First-principles data

compound, symmetry, system, method, remark, highest-frequency Γ mode without LO–TO splitting [cm⁻¹]
RbClF2, "R-3m, #166", -, DFT-r2SCAN, without LO-TO splitting, 457
VNICl3, "P-1, #2", -, rVV10, without LO-TO splitting, 1016
SrAl2S4, "I422, #97", on the lattice of BaAl2S4, DFT-PBEsol, without LO-TO splitting, 498
Rb3CrO3F3, "R3, #146", -, DFT-PBEsol, without LO-TO splitting, 892
Ba2ZnAl7, "P-4m2, #115", -, DFT-PBEsol, without LO-TO splitting, 342
Ba4BiAsO8, "Cmmm, #65", -1.5% uniaxial strain along [100], DFT-HSE06, without LO-TO splitting, 706
NiAs-type IrSn, P63/mmc, at 1.5 GPa, optB86b-vdW, without LO-TO splitting, 176
Mg3CuAg2, P4/mmm, -, DFT-PBEsol, without LO-TO splitting, 269
1T-MnSe2, "P-3m1, #164", +2.25% biaxial strain in the (0001) plane, r2SCAN+rVV10, doubtful; without LO-TO splitting, 280
YNi3Cu2, "P6/mmm, #191", +0.75% biaxial strain in the (0001) plane, DFT-PBEsol, without LO-TO splitting, 320
TiCuZnAl, "Pmmm, #47", -, DFT-HSE06, doubtful: it relaxed to a cell whose proportions differ from the given one's by over 8%; without LO-TO splitting, 380
In2GaN3, "I-4m2, #119", -, DFT-r2SCAN, without LO-TO splitting, 626
Sr3CaF8, "I4/mmm, #139", -, DFT-HSE06, without LO-TO splitting, 362
Al2SiSe, "I-42d, #122", -, DFT-r2SCAN, without LO-TO splitting, 476
In2Al2P3As, "R3m, #160", -, PET-OMAD-S (machine-learned potential), without LO-TO splitting, 426
Cu2CdGeS2Te2, "Fmm2, #42", -, DFT-r2SCAN, without LO-TO splitting, 312
SrCaSc4O8, "F-43m, #216", "+2.25% biaxial strain in the (110) plane, other dimensions held", DFT-HSE06, without LO-TO splitting, 620
La2GaSbTe6, "Cm, #8", -, r2SCAN+D3(BJ), without LO-TO splitting, 243
BeZn3Te4, I-42m, +2% biaxial strain in the (001) plane, DFT-r2SCAN, without LO-TO splitting, 412
InTe, Fm-3m, -, DFT-r2SCAN, without LO-TO splitting, 82
Cr7Ge, Pm-3, +0.5% biaxial strain in the (001) plane, PET-OMat-S (machine-learned potential), without LO-TO splitting, 311
AgIn2, Fm-3m, -, DFT-PBEsol, without LO-TO splitting, 132
Ga2Al3P3As2, "Imm2, #44", -, DFT-r2SCAN, without LO-TO splitting, 432
Ag2NaInI4, "P2/m, #10", on the lattice of K2NaInI4, DFT-r2SCAN, without LO-TO splitting, 118
ZrNb2, "Cmcm, #63", -, DFT-r2SCAN, without LO-TO splitting, 206
Mg4RhPd2Au, "R-3m, #166", +1% uniaxial strain along [0001], DFT-PBEsol, without LO-TO splitting, 299
InGa3Te2Se2, "R3m, #160", +1% biaxial strain in the (0001) plane, PET-OMat-S+D3(BJ) (machine-learned potential), without LO-TO splitting, 276
MnP-type PtGe, Pnma, -, DFT-HSE06, without LO-TO splitting, 259
AlGa3O4, "C2, #5", -, r2SCAN+D4, without LO-TO splitting, 702
La6Pb3O2, "I4/mmm, #139", -, DFT-HSE06, without LO-TO splitting, 284
Heusler TiCo2Sn, "Fm-3m, #225", -, DFT-r2SCAN, without LO-TO splitting, 232
PtSSe, "P-3m1, #164", -, r2SCAN+D3(BJ), without LO-TO splitting, 334